Simulation summary

At the r2SCAN+rVV10 level, the reaction [CH3O3S]* + Ru(tmm)(CO)3 → [CH3O3S]Ru(tmm)(CO)2* + CO (Ru(tmm)(CO)3 = tricarbonyl(trimethylenemethane)ruthenium) at a full inhibitor layer of methanesulfonic acid (bound by MeSO3H → CH3SO3* + ½ H2; 5.7 per nm²), less one molecule per cell, on clean Ru(0001) surface (slab cell with a surface area of 1.57 nm²) shows a q_Bader of the reacting O atom at the transition state of -1.41 e, a q_Bader of the reacting Ru atom at the transition state of 0.91 e and a q_Bader of the reacting C atom at the transition state of 1.17 e.
At the r2SCAN+rVV10 level, the reaction O-H* + Hf(MeCp)2Me2 → O-Hf(MeCp)2Me* + CH4 (Hf(MeCp)2Me2 = dimethylbis(methylcyclopentadienyl)hafnium) at a full inhibitor layer of aniline (bound by aniline + OH* → C6H6N* + H2O; 4.2 per nm²), less one molecule per cell, on non-crystalline HfO2 with 6.7 surface OH groups per square nanometer (slab cell with a surface area of 1.19 nm²) (remark: a surface atom is drawn up, over an unknown barrier; an unconfirmed saddle; one patch of a glass that a learned potential made) shows a q_Bader of the reacting O atom at the transition state of -1.28 e, a q_Bader of the reacting H atom at the transition state of 0.52 e, a q_Bader of the reacting Hf atom at the transition state of 2.21 e and a q_Bader of the reacting C atom at the transition state of -0.47 e.
According to r2SCAN+rVV10, the reaction OH* + EtSH → SEt* + H2O (EtSH = ethanethiol) on amorphous Al2O3 with 7.2 OH per nm² (1.11 nm² cell) (remark: an unconfirmed saddle; one patch of a glass that a learned potential made; other bonds change too; the slab has a lower form) has a q_Bader of the reacting O atom at the transition state of -1.29 e, a q_Bader of the reacting S atom at the transition state of -0.67 e and a q_Bader of the reacting H atom at the transition state of 0.53 e.
At the r2SCAN+rVV10 level, the reaction O-H* + hexyne → O-(hexyne·H)* (hexyne = 3-hexyne) on non-crystalline Ta2O5 with 4.7 surface OH groups per square nanometer (slab cell with a surface area of 1.27 nm²) (remark: one patch of a glass that a learned potential made; the saddle may be that of another motion; the slab has a lower form) shows a q_Bader of the reacting O atom at the transition state of -1.07 e and a q_Bader of the reacting H atom at the transition state of 0.27 e.
At the r2SCAN+rVV10 level, the reaction In-O-H* + Hf(NMe2)4 → In-O-Hf(NMe2)3* + HNMe2 (next cycle's ligand exchange; following O-H* + InMe3 → O-InMe2* + CH4 and then O-InMe2* + H2O → O-InMe(OH)* + CH4 and then O-InMe(OH)* + H2O → O-In(OH)2* + CH4; the grafted In is bonded to one O and one OH of the surface) on hydroxylated α-cristobalite SiO2(101) with 4.9 single silanols per nm² (lateral cell area of 1.63 nm²) shows a Bader charge of reacting O (TS) of -1.30 e, a Bader charge of reacting H (TS) of 0.57 e, a Bader charge of reacting Hf (TS) of 2.46 e and a Bader charge of reacting N (TS) of -1.26 e.
According to r2SCAN+rVV10, the reaction O-H* + MoO2Cl2 → O-MoO2Cl* + HCl at a full inhibitor layer of bis(dimethylamino)dimethylsilane (bound by SiMe2(NMe2)2 + H* → SiC4H12N* + C2H7N; 2.0 per nm²), less one molecule per cell, on (0001) surface of β-Si3N4 with 6.0 OH and 6.0 NH groups per square nanometre (slab cell with a surface area of 1.50 nm²) (remark: the slab has a lower form) has a q_Bader of the reacting O atom at the transition state of -1.39 e, a q_Bader of the reacting H atom at the transition state of 0.51 e, a q_Bader of the reacting Mo atom at the transition state of 2.56 e and a q_Bader of the reacting Cl atom at the transition state of -0.58 e.
At the r2SCAN+rVV10 level, the reaction O-H* + HfCl4 → O-HfCl3* + HCl (first ligand exchange) on hydroxylated bixbyite Y2O3(111), OH_br density = 3.1 nm⁻² (br = bridging) (lateral cell area of 1.94 nm²) (remark: the saddle may be that of another motion) shows a Bader charge of reacting O (TS) of -1.33 e, a Bader charge of reacting H (TS) of 0.34 e, a Bader charge of reacting Hf (TS) of 2.48 e and a Bader charge of reacting Cl (TS) of -0.32 e.
According to r2SCAN+rVV10, the reaction O-H* + MoCl5 → O-MoCl4* + HCl at a full inhibitor layer of butanethiol (bound by BuSH + OH* → C4H9S* + H2O; 5.6 per nm²), less one molecule per cell, on Cu2O(100) with 5.6 bridging OH per nm² (a model of copper's native oxide) (1.43 nm² cell) has a q_Bader of the reacting O atom at the transition state of -1.12 e, a q_Bader of the reacting H atom at the transition state of 0.41 e, a q_Bader of the reacting Mo atom at the transition state of 1.95 e and a q_Bader of the reacting Cl atom at the transition state of -0.39 e.
At the r2SCAN+rVV10 level, the reaction Mo(MeCp)(CO)2(NO) → Mo(MeCp)(CO)(NO)* + CO (Mo(MeCp)(CO)2(NO) = dicarbonyl(methylcyclopentadienyl)(nitrosyl)molybdenum) on TiN(111) covered by a complete O layer continuing the N sublattice, with H on one third of the O atoms (slab cell with a surface area of 0.93 nm²) shows a q_Bader of the reacting O atom at the transition state of -1.28 e, a q_Bader of the reacting Mo atom at the transition state of 1.54 e and a q_Bader of the reacting C atom at the transition state of 1.00 e.
According to r2SCAN+rVV10, the reaction O-H* + PH3 → O-PH2* + H2 on amorphous Si2N2O surface terminated with 1.7 NH2, 3.4 OH and 3.4 NH groups per nm² (slab cell with a surface area of 1.18 nm²) (remark: one patch of a glass that a learned potential made; the slab has a lower form) has a q_Bader of the reacting O atom at the transition state of -1.47 e and a q_Bader of the reacting P atom at the transition state of 1.58 e.
At the r2SCAN+rVV10 level, the reaction O-H* + Hf(NMe2)4 → O-Hf(NMe2)3* + HNMe2 (Hf(NMe2)4 = tetrakis(dimethylamido)hafnium) at a full inhibitor layer of aniline (bound by aniline + OH* → C6H6N* + H2O; 4.3 per nm²), less one molecule per cell, on non-crystalline InGaZnO4 with 6.9 surface OH groups per square nanometer (slab cell with a surface area of 1.16 nm²) (remark: one patch of a glass that a learned potential made; the slab has a lower form) shows a q_Bader of the reacting O atom at the transition state of -1.31 e, a q_Bader of the reacting H atom at the transition state of 0.55 e, a q_Bader of the reacting Hf atom at the transition state of 2.46 e and a q_Bader of the reacting N atom at the transition state of -1.23 e.
According to r2SCAN+rVV10, the etch step *Zr + *OH + HBr(g) → *Zr-Br + H2O(g) (HBr turning OH into H2O; once the site has reacted with 1 HBr) on bare (-111) surface of monoclinic ZrO2 (A = 1.33 nm² per surface cell) has a q_Bader(O, reacting atom) at the TS of -1.26 e, a q_Bader(Br, reacting atom) at the TS of -0.26 e and a q_Bader(H, reacting atom) at the TS of 0.26 e.
According to r2SCAN+rVV10, the reaction O-H* + Ru(tmm)(CO)3 → O-Ru(CO)3(tmm·H)* (Ru(tmm)(CO)3 = tricarbonyl(trimethylenemethane)ruthenium) at a full inhibitor layer of pyridine (bound by pyridine + H* → C5H6N*; 1.4 per nm²) on amorphous TiO2 with 4.1 OH per nm² (1.46 nm² cell) (remark: an unconfirmed saddle; one patch of a glass that a learned potential made; the reference layer relaxed to a lower form) has a q_Bader of the reacting O atom at the transition state of -1.18 e, a q_Bader of the reacting H atom at the transition state of 0.60 e, a q_Bader of the reacting Ru atom at the transition state of 0.96 e and a q_Bader of the reacting C atom at the transition state of -0.10 e.